First-principles data

With r²SCAN with a full core hole, we obtain for an O atom (neighbours Zn at 1.87 Å (which has 4 O), Zn at 1.93 Å (4 O), In at 2.07 Å (5 O)) in amorphous phase of InGaZnO4 (3 K/ps quench) (quenched structure 1, no defects, broadening of 1 eV, energy axis shifted so the ZnO peak matches experiment) (remark: not checked against measurements; a learned potential made the glass) a σ_peak (O K-edge absorption, 1st of 3 peaks) of 0.76 Mb, a σ_peak (O K-edge, 2nd of 3 peaks) of 0.92 Mb and a peak absorption cross section σ_peak at the oxygen K edge (3rd peak out of 3) of 0.83 Mb.